{"compound": "elementary step HCOOH* → HCOO* + H* on C₂H₅-covered Ru(101̄5) with 5.9 preadsorbed C₂H₅ per nm²", "system": "A = 1.35 nm²", "method": "rev-vdW-DF2", "remark": "this method missed its lab check on clean surfaces' barriers; the layer has a lower arrangement that the search missed; the layer rearranges into a higher form than its reference, and a lower one may exist; the search may have missed a lower arrangement of the layer", "ETS(covered) − ETS(clean), both relative to the gas phase [eV]": 0.59}